Calculated properties

Cu2ScAlO4 (P2/m), neutral Al vacancy, 32-atom cell, from the pure elements by PET-OMat-S (machine-learned potential) => defect formation enthalpy ΔHf 7.9 eV
SmScIr4 (F-43m), Fe substituting for Ir, 25% Fe by PBEsol => total magnetic moment per cell 7.643 μ_B, maximum local spin moment 5.220 μ_B
MgBe2As2 (P-3m1, #164), (11-20) facet, 11.3 Å thick layer by r2SCAN => ionization potential (IP) 4.8 eV
Pt3Ni5Si4 (P3m1, #156) by SevenNet-0 (machine-learned potential) => formation energy from the elements -0.6 eV/atom
NiO, sheet by PBEsol => magnetic moment per atom 0.5 μB per atom
GaAlSbAs (Pm, #6) by PET-OMAD-S (machine-learned potential) => incompressibility 56 GPa
Cd3Se2Te (P3m1), (11-20) surface, 4.4 Å film by HSEsol => ionization potential (IP) 6.2 eV
Cs2PbO3 (Cmcm, #63) by PBE+D3 (remark: doubtful: it includes the strain energy of another functional's geometry) => formation energy from the elements -1.3 eV/atom
Zn2SiO4 (I-42d), neutral Si vacancy, 28-atom cell by PBE => computed largest Eg near the Fermi energy 1.785 eV, computed HOMO-LUMO energy gap ΔEHL 0.439 eV; vs measured: undoped Zn2SiO4 (willemite, R-3): band gap 5.4 eV
InBi (F-43m), (110) surface, 9.5 Å film by optB88-vdW => computed band gap 0.2 eV
MgZnO2 (P3m1), (11-20) surface, 4.9 Å film by r2SCAN+rVV10 (remark: doubtful: it includes the strain energy of another functional's geometry) => surface energy σ 1.5 J m⁻²
Sr2HfZrO6 (I4/m), H substituting for O (2-fold site), 1 in 18 by PBE => lattice constant a 5.812 Å, c-axis lattice parameter 8.373 Å, mean distance between the dopant and its 2 nearest neighbours 2.163 Å, lattice volume change on a per-atom basis 0.437 %
Sn2GeTeSe5, sheet by r2SCAN => density of states within about 0.4 eV of the Fermi energy 0.191 states/eV per atom, E_mix (reference: Sn2GeSe6 and Sn2GeTe6 sheets of the same type) 17.94 meV atom⁻¹
HfC (P63/mmc), (0001) surface, 11.6 Å film by PBE => ionization potential (IP) 3.9 eV
CsRbGa2S4 (C2), neutral Rb-on-Cs antisite, 32-atom cell by PBE => average outward displacement of the defect's nearest neighbors -0.043 Å, largest displacement of a host atom 0.106 Å
Al2B3As5 (Cm, #8) by PET-MAD-S 1.6+D3(BJ) (machine-learned potential) => formation energy from the elements -0.1 eV/atom
MnP-type palladium monosilicide, (100) facet, 11.1 Å thick layer by PBEsol => mean nearest-neighbor separation 2.411 Å, slab thickness between the outermost nuclei 10.05 Å, minimum atomic pair distance r_min 2.365 Å
lanthanum triiodide (R-3, #148), sheet, 1-layer by HSE06@PBE => EA 2.3 eV
AlBN2 (Cm, #8) by LDA => electron band mass 0.73 m_e
Bi2Te3-type diindium tritelluride (R-3m, #166), sheet, number of layers: 3 by PBE+D3(BJ) => cleaving energy 0.6 J m⁻²
ZnGeCSe (R3m), Br substituting for Se, 1 in 7 by PBE (remark: doubtful) => density of states within about 0.4 eV of the Fermi energy 0.121 states/eV per atom
titanium orthosilicate (P2, #3), Al_Ti defect (site 2 of 2), 1-in-6 replacement by r2SCAN (remark: doubtful: it includes the strain energy of another functional's geometry) => ΔE_sub 3.3 eV
Mo3WO12 (Im-3m, #229) by r2SCAN (remark: doubtful: the cell and its end members may not have kept one structure) => excess enthalpy over a mechanical mixture of Pm-3m WO3 and Pm-3m MoO3 1.102 meV atom⁻¹
sodium niobium oxide, (10-11) film, t ≈ 9 Å, outermost O atoms replaced with S by PBE => ionization potential (IP) 6.4 eV
Ge2SSe3 (C2, #5), As_Se defect (site 1 of 2), x_As = 16.7% by r2SCAN => lattice constant a 10.94 Å, b 5.837 Å, c-axis lattice parameter 5.655 Å, mean distance between the dopant and its 2 nearest neighbours 2.436 Å, lattice volume change on a per-atom basis -2.400 %
CdGePAs (R3m, #160), (11-20) facet, 6.1 Å thick layer by r2SCAN => density of states within about 0.2 eV of the Fermi energy 0.388 states/eV per atom
SnGe (P3m1, #156), Si_Ge defect (next to 4 Ge), 1-in-12 replacement by PBE => density of states within about 0.4 eV of the Fermi energy 0.148 states/eV per atom
Hg3SeTe2 (P3m1, #156), (11-20) facet, 9.0 Å thick layer by HSE06 => computed band gap 1.2 eV
δ-WN (P-6m2), (11-20) surface, 5.7 Å film by vdW-DF-C09 (remark: doubtful: it includes the strain energy of another functional's geometry) => surface energy σ 2.5 J m⁻²
Sr2TiSnO6 (I4/m, #87) by PBEsol => computed band gap 3.1 eV
indium(II) telluride-II, (001) facet, 6.3 Å thick layer by rVV10 => density of states within about 0.2 eV of the Fermi energy 0.403 states/eV per atom
hexagonal close-packed osmium, Ag_Os defect, 2.78% Ag-doped, under +1.5% (0001) epitaxial strain by PBE => density of states within about 0.4 eV of the Fermi energy 0.587 states/eV per atom